Formula, Symmetry, System, Functional, Remark, Result, experiment
C10H7As3, P-1, -, rVV10, -, volume 13.0 Å³ per atom, -
α-quartz GeO2, P3121, -, r²SCAN, -, calculated band gap 4.10 eV, "band gap = 6.6 eV (hexagonal, quartz type)"
KNaCu2S2, Cm, "Cm ordering, 64% unlike pairs", PBEsol, doubtful: it relaxed to a cell whose proportions differ from the given one's by over 8%, energy of formation -0.68 eV per atom, -
Au2Sn3Pb, P-4m2, -, PBEsol, "doubtful: the k-mesh, or the interpolation on it, may be too coarse", density of states within about 0.4 eV of the Fermi level 0.562 states/eV per atom, -